First-principles data

When a free-standing (001) slab of monoclinic (P21/c) Hf₀.₅Zr₀.₅O₂ with 6 cation layers (Hf and Zr on alternating planes, each surface covered with 2 HF per 27 Å² cell) is calculated with one-shot HSE06 on r2SCAN+rVV10 orbitals and geometries (remark: not checked against measurements; sensitive to the arrangement of H; the k-mesh can miss a band edge), the electron affinity (face with the lower vacuum level) is 2.67 eV.